HSE06 gives cubic Sr2ScSbO6 in Fm-3m a computed minimum direct energy gap of 5.91 eV.